Mg2CdZnO4(11-20) surface [R-3m], 7.7 Å thick film | PBE+D3(BJ) | ionization energy 4.64 eV
SnSiC2(11-20) surface [P63mc], 6.7 Å thick film | PBE0@PBE | ionization energy 5.75 eV
In3P2As(100) surface [I-4m2], 8.5 Å thick film | HSE03 | ionization energy 5.38 eV
wolframite-type nickel tungsten oxide(001) surface, 5.0 Å thick film | DFT-PBE | ionization energy 6.52 eV